DFT results

Al₂Se₃ (aluminium selenide) (Cc, no. 9) (-2% biaxial strain in the (001) plane) was studied in HSE06, where its theoretical band-gap energy equals 2.9 eV. Measurements on unstrained Al2Se3 (α, monoclinic, Cc) find a band gap of 3.1 eV.
Within HSE06, FeCo₄Ni (P3m1, no. 156) is found to have a D(E) averaged from about 0.2 eV below to about 0.2 eV above EF of 0.437 states/eV per atom, a spin polarization near EF of -50.01 % and a largest local spin magnetic moment μ_spin of 3.114 μB.
K₆B₂AsP₃ (P1, no. 1) was studied in r²SCAN, where its formation energy from the elements equals -0.5 eV per atom.
Ca₅VO₆ (C2/m, no. 12) (+2% uniaxial strain along [010]) was studied in HSE06 (remark: not the ground state), where its magnetic moment per atom equals 0.2 μB/atom.
SrLaPS (R3m, no. 160) was studied in r2SCAN+SOC, where its theoretical Eg^dir equals 1.412 eV.
Within HSE06, Rb₂Cd₂F₄BrCl (I4mm, no. 107) is found to have a theoretical band-gap energy of 4.6 eV.
Within SCAN, ordered K₀.₅Rb₀.₅MgBi (P4mm, no. 99) is found to have a mixing energy relative to RbMgBi and KMgBi in the P4/nmm structure of 2.242 meV per atom.
Within rSCAN, VZrCN (I4₁md, no. 109) (on the lattice of VNbCN) is found to have a D(E) averaged from about 0.2 eV below to about 0.2 eV above EF of 0.535 states/eV per atom.
Within r²SCAN, Cs2OsO2Cl4 (C2/m) (remark: doubtful) is found to have an electron effective mass of 6.56 mₑ.
Sc6Bi2SbS3 (C2/m) (-1.6% uniaxial strain along [010]) was studied in r2SCAN+D3(BJ)-ATM+SOC, where its D(E) averaged from about 0.4 eV below to about 0.4 eV above EF equals 0.486 states/eV per atom, its ΔE vs. the undeformed cell equals 1.815 meV per atom and its uniaxial stress σ (positive in tension) equals -1.749 GPa.
Sc₄IrZn₃ (P4/mmm, no. 123) was studied in PBEsol, where its theoretical band-gap energy equals 0.0 eV.
Within PBEsol, LaCuGa₂ (R3̄m, no. 166) is found to have a min. optical phonon freq. at Γ (imag. as negative) of 94.37 1/cm, a phonon-induced electrical resistivity parallel to the basal plane at 300 K of 22.94 μΩ-cm, an e-ph resistivity at 300 K (I ∥ c) of 51.58 μΩ-cm, an electron-phonon coupling strength λ of 0.480 and an electronic mean free path at T = 300 K of 5.709 nm.
Within PET-OMAD-S (machine-learned potential), ordered In₀.₅Ga₀.₂₅Al₀.₂₅As (R3m, no. 160) is found to have a volume of 25 Å³ per atom.
Within HSE06, SrCaSbI (R3m, no. 160) is found to have a theoretical band-gap energy of 1.9 eV.
Within r2SCAN+D3(BJ), SrPdO₃ (C2/m, no. 12) (+2% biaxial strain in the (010) plane) is found to have an orientationally averaged electronic relative permittivity εr,∞ of 5.517 and a zero-frequency electronic refractive index (directional average) of 2.349.
Within r²SCAN, FrRb₂Br₃ (P3̄m1, no. 164) is found to have an orientationally averaged electronic relative permittivity εr,∞ of 2.463, a zero-frequency electronic refractive index (directional average) of 1.569 and a birefringence n∥ − n⊥ relative to the optic axis of 0.004.
Ga4SiGe3Te4 (Cm) was studied in vdW-DF, where its formation energy from the elements equals -0.3 eV per atom.
CsKPdBr4 (I-4m2) was studied in r²SCAN, where its directional harmonic mean hole mass ⟨1/mh*⟩⁻¹ equals 3.324 mₑ, its highest phonon frequency at q = 0 for the cell used in the calculation equals 241.6 1/cm and its mixing energy relative to Cs₂PdBr₄ and K₂PdBr₄ in the I4/mmm structure equals 18.43 meV per atom.
W4SiGe7 (Imm2) was studied in r²SCAN, where its D(E) averaged from about 0.4 eV below to about 0.4 eV above EF equals 0.207 states/eV per atom, its highest phonon frequency at q = 0 for the cell used in the calculation equals 349.2 1/cm and its mixing energy relative to WSi₂ and WGe₂ in the I4/mmm structure equals 10.53 meV per atom.
Within r2SCAN+D4, K₂HOCl (P2₁/m, no. 11) is found to have a formation energy from the elements of -1.8 eV per atom.
Sc₄SnB₂Se (P6̄m2, no. 187) was studied in r²SCAN, where its D(E) averaged from about 0.2 eV below to about 0.2 eV above EF equals 0.621 states/eV per atom.
RbLa2TlSe4 (P-6m2) was studied in r²SCAN (remark: without LO-TO splitting), where its highest phonon wavenumber at q = 0 (without LO–TO splitting) equals 190 1/cm.
In₅N₂As₃ (I4̄m2, no. 119) was studied in PBEsol0, where its theoretical Eg^dir equals 0.343 eV.
Li₅NBr₂ (Immm, no. 71) was studied in rSCAN, where its volume equals 17 Å³ per atom.